r²SCAN+rVV10 predicts that the NbI$_4$ (001) surface (Cmc2$_1$) has a surface energy of 0.14 J/m².

r²SCAN+rVV10 gives the PrRhIn$_4$ (150) surface (Cmcm) a surface energy of 1.19 J/m².

r2SCAN meta-GGA gives the (0001) surface of SrIr2O6 (P-31m) a surface energy of 0.88 J/m².

r²SCAN+rVV10 gives the (110) surface of Ca3MgSe4 (P4/mmm) a surface energy of 0.50 J/m².

r2SCAN meta-GGA gives the AgCuAl$_2$S$_4$ (101) surface (I$\bar{4}$) a surface energy of 0.54 J/m².

r²SCAN+rVV10 predicts that the ordered Cd$_{0.5}$Zn$_{0.5}$Te (110) surface (I$\bar{4}$2d) has a surface energy of 0.40 J/m².

r2SCAN meta-GGA gives the Sr$_2$SbCl (100) surface (I4$_1$/amd) a surface energy of 0.37 J/m².

r2SCAN meta-GGA predicts that the MoBe (041) surface (Cmcm) has a surface energy of 3.38 J/m².

r2SCAN meta-GGA predicts that the A15 V$_3$Ni (211) surface has a surface energy of 2.75 J/m².

r2SCAN meta-GGA gives the SrGe$_6$N$_8$ (110) surface (Imm2) (remark: may be polar) a surface energy of 1.91 J/m².

r²SCAN+U predicts that the BaCu$_2$O$_2$ (001) surface (I4$_1$/amd) has a surface energy of 0.80 J/m².

r2SCAN meta-GGA predicts that the NbMo$_4$ (11$\bar{2}$0) surface (R$\bar{3}$m) has a surface energy of 2.92 J/m².

r²SCAN+rVV10 predicts that the LiPF$_6$·3H$_2$O (10$\bar{1}$1) surface (P6$_3$mc) (remark: may be polar) has a surface energy of 0.73 J/m².

r2SCAN meta-GGA predicts that the BaPd$_2$Bi (201) surface (Pnma) has a surface energy of 0.59 J/m².

r2SCAN meta-GGA gives the (210) surface of AgInS2 (Pna21) a surface energy of 0.46 J/m².

r2SCAN meta-GGA gives the HfZrTaW$_3$ (20$\bar{2}$5) surface (R3m) a surface energy of 3.15 J/m².